Task: estimate the r2SCAN+U result for Sr3Cu2Tc3O10 in P1, No. 1.
Answer: calculated VBM–CBM gap 1.3 eV

Q: What does r2SCAN+rVV10 give for AgSiTe2 in P21/c, No. 14 (spin polarization neglected)?
A: The calculated VBM–CBM gap is 1.4 eV.

Q: What does HSE06 hybrid DFT give for MgHgZn2Te4 in I-42m, No. 121?
A: The calculated VBM–CBM gap is 1.9 eV.

Task: estimate the r2SCAN+U result for CaMn8O16 in Pc.
Answer: calculated VBM–CBM gap 0.6 eV

Task: estimate the HSE06 hybrid DFT result for Na3AcBi2Se6 in C2/m, No. 12.
Answer: calculated VBM–CBM gap 2.6 eV

Q: What does HSE06 hybrid DFT give for LiB2CN in Pnma, No. 62?
A: The calculated VBM–CBM gap is 2.8 eV.

Q: What does r2SCAN meta-GGA give for Ba3Sc2N4 in C2/c, No. 15?
A: The calculated VBM–CBM gap is 1.8 eV.

Task: estimate the HSE06 hybrid DFT result for BaSc2(SeO3)4 in P-1.
Answer: calculated VBM–CBM gap 5.6 eV

Q: What does r2SCAN+rVV10 give for AlC3N5 in Pnma, No. 62?
A: The calculated VBM–CBM gap is 1.7 eV.

Task: estimate the HSE06 hybrid DFT result for AgCuFe2Se4 in I-4, No. 82.
Answer: calculated VBM–CBM gap 1.4 eV

Task: estimate the HSE06 hybrid DFT result for CsTlO2 in I-42d, No. 122.
Answer: calculated VBM–CBM gap 1.8 eV

As measured, Fe2O3 (hematite, R-3c) has a band gap of 2.1 eV (n-type).
Task: estimate the r2SCAN+U result for ferric oxide in C2/m, No. 12.
Answer: calculated VBM–CBM gap 1.6 eV